Simulation summary

| crystal | space group | functional | result |
|---|---|---|---|
| VMoC | #156 | r²SCAN | Re(ε) at 633 nm 4.3; imaginary relative permittivity (2nk) at 633 nm 23 |
| Ba3Au4Si4 | #12 | r²SCAN | imaginary part of the interband dielectric function at 0.5 eV 49; imaginary part of the interband dielectric function at 0.75 eV 32; imaginary part of the interband dielectric function at 1 eV 28; imaginary part of the interband dielectric function at 1.25 eV 21; imaginary part of the interband dielectric function at 1.5 eV 16; imaginary part of the interband dielectric function at 2 eV 11 |